Simulation summary

formula  case  functional  remark  ¹⁷O C_Q [MHz]
InGaZnO4 in the amorphous phase  O atom (bonded to 3 In; 3.68 Å from the defect) at interstitial H (charge -1; as a hydroxyl; nearest metals Zn at 2.5 Å, Zn at 2.6 Å, In at 2.6 Å, In at 2.8 Å and Ga at 2.9 Å)  LAK on r2SCAN geometries  such values missed their lab check; a learned potential made the glass; metals trap two of the electrons, and in HSE06 such forms are almost never as stable as charge +1; includes a lasting rearrangement of the glass  4.90